Computed values

Calculations on La$_{2}$Zn$_{7}$Ag (No. 38) with r2SCAN (remark: doubtful: the cell and its end members may not have kept one structure) yield a LaZn$_{4}$–LaAg$_{4}$ mixing energy (Cmcm endmembers as reference) of 14.18 meV per atom.
With PBEsol, we obtain for La$_{2}$ZnAg$_{7}$ (No. 38) (remark: doubtful: the cell and its end members may not have kept one structure) a LaZn$_{4}$–LaAg$_{4}$ mixing energy (Cmcm endmembers as reference) of -4.184 meV per atom.